DFT results

Crystal  Symmetry  System  Theory  Result
WMoO₆  #160  -1.5% (0001) biaxial strain, out-of-plane dimension fixed  DFT-HSE06  calculated VBM–CBM gap 3.22 eV
TiCoB₂  #14  -  DFT-r2SCAN  density of electronic states g(E) within roughly 0.4 eV on either side of the Fermi level 0.538 states/eV per atom